When an O atom (bonded to 2 In and 1 Zn; 3.01 Å from the defect) at an O vacancy (charge +2; the missing O was bonded to 1 In, 1 Ga and 1 Zn; nearest metals In at 2.1 Å, Ga at 2.3 Å, Zn at 2.4 Å, In at 3.0 Å and In at 3.4 Å) in amorphous InGaZnO4 is calculated with r2SCAN (remark: such values missed their lab check; a learned potential made the glass), the quadrupole coupling C_Q of ¹⁷O is 4.70 MHz and the field-gradient asymmetry η is 0.58.
When oxygen interstitial embedded in the layer of an unsupported 2H-MoSe2 monolayer is calculated with rev-vdW-DF2 (remark: such values missed their lab check), the transition level above valence band (0/-1) is 1.74 eV, the transition level below conduction band (0/-1) is -0.25 eV and the transition level relative to the vacuum level (0/-1) is -3.79 eV.
We ran ωB97M-V//ωB97X-D3(BJ) on the gas-phase dissociation PEt⁺ → P⁺ + C2H5 (remark: not checked against measurements) and found that its dissociation energy at 0 K is 4.93 eV.
We ran harmonic transition-state theory on RPBE//rev-vdW-DF2 on NH2NH* dissociation to NHNH* + H* at the (10-15) surface of ruthenium and found that its log10 of the forward rate constant in s⁻¹ (200 °C) is 4.5, its log10 of the forward rate constant in s⁻¹ (300 °C) is 6.0, its log10 of the forward rate constant in s⁻¹ (400 °C) is 7.1 and its log10 of the backward rate constant in s⁻¹ (300 °C, per site at unit coverages) is 2.0.
We ran r²SCAN-D4//PBE0-D3(BJ) on the gas-phase reaction Ge(OtBu)4 + NH3 → Ge(NH2)(OtBu)3 + tBuOH (remark: not checked against measurements) and found that its reaction enthalpy at 298 K is 35.0 kJ/mol.
We ran HSE06 on N_O in amorphous Ga-Zn oxide (Ga:Zn = 1:1) (O site originally coordinated by two Ga at 1.84 and 1.89 Å and one Zn at 1.91 Å) (remark: a learned potential made the glass; not checked against measurements, and a related check on crystals missed; one site in one model) and found that its transition level above valence band (+1/-1) is 1.83 eV.
When a P atom (bonded to 3 H, and to Ta of the surface) of intact adsorbed PH3 on clean cubic TaN(100) in a distorted geometry (adsorbed at a surface density of 0.65 × 10¹⁴ per cm²) is calculated with r²SCAN ΔSCF on r²SCAN+rVV10 geometries (remark: its lab check passed, but had no case like this; the thin slab distorts; the surface is metastable, as it has a lower form; the slab is probably too thin, so it may be 0.4 eV off), the core-level P 2p3/2 binding energy (from the Fermi level, calibrated to one measured line) is 131.85 eV.
We ran harmonic transition-state theory on rev-vdW-DF2 on the step MoO2F2* + H* → MoO2F* + HF* on Mo(110) with a preadsorbed H coverage of 10.7 nm⁻² (1.12 nm² of surface per periodic cell) (remark: this method missed its lab check on clean surfaces' barriers; the barrier may be too high, as the path starts above the reactants' lowest state; only an estimate, as no saddle converged; may be too fast, as any rise to the separated fragments isn't counted) and found that its log10 of the forward rate constant in s⁻¹ (200 °C, per site at unit coverages) is -6.3, its log10 of the forward rate constant in s⁻¹ (300 °C, per site at unit coverages) is -2.9 and its log10 of the forward rate constant in s⁻¹ (400 °C, per site at unit coverages) is -0.4.